crystal  case  method  remark  result
clean Mo(110)  reaction C4H10O3P* → C4H10O2P* + O* at a full inhibitor layer of butylphosphonic acid (bound by BuPO3H2 → PC4H10O3* + ½ H2; 5.9 per nm²), 1.54 nm² cell  transition-state theory on rev-vdW-DF2//r2SCAN+rVV10  r2SCAN+rVV10 missed its lab check on layers' densities and losses; a structure isn't fully relaxed; other bonds change too; the products may lie far above their lowest places  log10 of the reverse rate constant in s⁻¹ (250 °C) 0.1
clean W(110)  reaction C2H5O* + H2 → EtOH + H* at a full inhibitor layer of ethanol (bound by EtOH → C2H5O* + ½ H2; 6.7 per nm²), 1.48 nm² cell, gas at 10 Pa  transition-state theory on optB88-vdW//r2SCAN+rVV10  r2SCAN+rVV10 missed its lab check on layers' densities and losses; a barrierless path may exist; the saddle may be that of another motion  log10 of the reverse rate constant in s⁻¹ (250 °C) 11.8; log10 of the reaction probability per collision (250 °C) -7.0
bare Ru(0001)  reaction HfCp(NMe2)3 → C11H22HfN3* + H* (by C-H scission; HfCp(NMe2)3 = (cyclopentadienyl)tris(dimethylamido)hafnium) at a full inhibitor layer of pyridine (bound by pyridine → pyridine*; 2.5 per nm²), 1.57 nm² cell, gas at 10 Pa  transition-state theory on optB88-vdW//r2SCAN+rVV10  not checked against measurements; a product has no bond to the surface, and might desorb; an unconfirmed saddle; with estimated vibrations  log10 of the reverse rate constant in s⁻¹ (250 °C) 11.7
clean (100)-oriented TiN surface  reaction [C2H3O2]* + MoO2Br2 → Br* + [C2H3O2]MoO2Br* at a full inhibitor layer of acetic acid (bound by AcOH → C2H3O2* + ½ H2; 5.6 per nm²), 1.78 nm² cell, gas at 10 Pa  transition-state theory on rev-vdW-DF2//r2SCAN+rVV10  not checked against measurements; from a constrained structure, not a true saddle; in the adsorbed product the ligand only bridges to the surface; the constraint may raise the top; with estimated vibrations  log10 of the reverse rate constant in s⁻¹ (400 °C) 7.0